First-principles data

Within PET-MAD-S 1.6 (machine-learned potential), Zr substituting for Sr (site 1 of 2) in Sr2CuGa [R3m] (1 in 14) is found to have an energy of substitution of 0.94 eV. AgCu3Pd2 [P4/mmm, tetragonal] was studied in HSE, where its electronic density of states near the Fermi level (within about 0.2 eV) equals 0.168 states/eV per atom.